Calculated properties

r2SCAN+rVV10 predicts that Nb3WSe8 (Cm) has a Nb 4d PDOS at EF (states/eV/Nb atom) of 0.39, a W 5d PDOS at EF (states/eV/W atom) of 0.58 and a Se 4p PDOS at EF (states/eV/Se atom) of 0.071.

r2SCAN meta-GGA gives VMo7 (P4/mmm, tetragonal) an ε2^inter(0.5 eV) of 29, an ε2^inter(0.75 eV) of 22, an ε2^inter(1 eV) of 26, an ε2^inter(1.25 eV) of 31, an ε2^inter(1.5 eV) of 34 and an ε2^inter(2 eV) of 28.

r2SCAN+rVV10 gives PrAcS3 (Pnma) (remark: 4f levels left out) an E_above_hull of 0.0 meV atom⁻¹, a density ρ of 5.94 g cm⁻³ and a heat of formation with spin-orbit effects included of -2.471 eV/atom.

r2SCAN meta-GGA predicts that RbK3Zn2Pb2 (Pm) has a Bader volume averaged over Rb sites of 33.4 Å3, a Bader volume averaged over K sites of 26.8 Å3, a Bader volume averaged over Zn sites of 34.4 Å3 and a Bader volume averaged over Pb sites of 58.6 Å3.

r2SCAN+rVV10 gives Tl2NpGeSe4 (P2/m, monoclinic) a conduction-band effective mass along b of 3.8 m_0, an effective electron mass in the c direction of 4.5 m_0 and an effective electron mass along a* of 40 m_0.

r2SCAN meta-GGA gives Gd3Cu4Sn4 (Immm, orthorhombic) a normalized volume derivative of the magnetic moment, (V/M)(dM/dV) of 0.02 and a B of 86.8 GPa.

r2SCAN+U+rVV10 gives KWCl6 (C2/c, monoclinic) an AFM–PM transition temperature TN of 3.6 K, a T_MFA of 5.1 K, a paramagnetic Curie temperature θp of -3.4 K, a magnon bandwidth W of 3.1 meV, a maximum magnon velocity v_max of 1.9 km/s and a min. magnon speed of 0.66 km/s.

r2SCAN meta-GGA gives CaAu6In5 (C2/m) an ε2^inter(3 eV) of 7.9 and an ε2^inter(5 eV) of 4.0.

r2SCAN+rVV10 predicts that PbYb2Se4 (Pnma, orthorhombic) has a magnetic moment per atom of 0.00 Bohr magnetons per atom.

r2SCAN meta-GGA gives Ru6Cu3Sb8 (P-3m1) a magnetic moment per atom of 0.03 Bohr magnetons per atom.

r2SCAN meta-GGA gives Y6SiAs2Se3 (C2/m, monoclinic) an ε2^inter(0.5 eV) of 2.5, an ε2^inter(0.75 eV) of 0.73, an ε2^inter(1 eV) of 0.78, an ε2^inter(1.25 eV) of 1.8, an ε2^inter(1.5 eV) of 2.7 and an ε2^inter(2 eV) of 5.8.

r2SCAN+U predicts that Rb2CoO4 (Pnma, orthorhombic) has a magnetic moment per atom of 0.00 Bohr magnetons per atom.

r2SCAN+rVV10 predicts that Tl5Te3 (I4/mcm) has an average imaginary part of the interband relative permittivity (800–2500 nm) of 11.

r2SCAN meta-GGA gives Li2CeSc2Se6 (C2/m, monoclinic) an E_above_hull of 54 meV atom⁻¹, a cohesive energy of the solid of 4.56 eV/atom and a density ρ of 4.56 g cm⁻³.

r2SCAN meta-GGA gives Ca2LaPt2 (P21/m) an atomic volume of 27.8 Å^3/atom.

r2SCAN meta-GGA gives TaCrGaC (P-3m1, trigonal) an ε2^inter(3 eV) of 18 and an ε2^inter(5 eV) of 12.